HSE06 predicts that Cs3SeF [Pm-3m] has a theoretical smallest direct gap of 3.01 eV.
r2SCAN+rVV10 gives SrS·2H2O [P4mm] a theoretical smallest direct gap of 4.27 eV.
HSE06 gives AgRaSeF [Cmme] a theoretical smallest direct gap of 2.91 eV, a crystallographic density Dx of 6.99 g/cm³ and an energy above the convex hull of competing phases of 30 meV per atom.
r²SCAN gives Tm5Re2O12 [C2/m] (remark: 4f levels left out) a theoretical smallest direct gap of 0.12 eV.
r2SCANh gives Li5O3F [P3m1] a theoretical smallest direct gap of 4.79 eV, a crystallographic density Dx of 2.15 g/cm³ and an energy above the convex hull of competing phases of 69 meV per atom.
r2SCAN+U predicts that chromium phosphate (CrPO4) [Cmmm] has a theoretical smallest direct gap of 2.77 eV.
HSE06 predicts that Ba3AsN [Pnma] has a theoretical smallest direct gap of 1.07 eV.
HSE06 predicts that FrCuNpTe3 (francium copper neptunium telluride) [Cmcm] has a theoretical smallest direct gap of 1.23 eV.
r2SCANh gives NaLa2TaO6 (sodium lanthanum tantalum oxide) [R-3] a theoretical smallest direct gap of 5.58 eV, a crystallographic density Dx of 6.98 g/cm³ and an energy above the convex hull of competing phases of 41 meV per atom.
HSE06 gives RbNa2ScF6 (rubidium sodium scandium fluoride) [P2_1] a theoretical smallest direct gap of 9.03 eV.
HSE06 predicts that InNbO3 [R3m] has a theoretical smallest direct gap of 1.52 eV.
HSE06 predicts that Tl2Ag2ZrSe4 (thallium silver zirconium selenide) [C2/m] has a theoretical smallest direct gap of 1.01 eV.
HSE06 predicts that TlGeI3 [Pnma] has a theoretical smallest direct gap of 2.56 eV.
r2SCAN+U predicts that MnMo2O7 (manganese molybdenum oxide) [R-3] has a theoretical smallest direct gap of 2.47 eV.
HSE06 predicts that MgAcCsPoTe2 [Cmcm] has a theoretical smallest direct gap of 2.81 eV.
HSE06 gives lithium orthogermanate (Li4GeO4) [C2] a theoretical smallest direct gap of 6.09 eV.